- In2Ga5As7 (space group #8), ordered Cm structure with 38% unlike-atom pairs: MS2 (remark: doubtful: it includes the strain energy of another functional's geometry) E_f -0.29 eV per atom
- Ba2ZrTiO6 (space group #123): DFT (PBE) E_f -3.18 eV per atom
- Ru3Co6Ni5 (space group #156): SevenNet-0 (machine-learned potential) E_f 0.11 eV per atom
- GaBSb2 (space group #115): PET-OMAD-S (machine-learned potential) E_f 0.25 eV per atom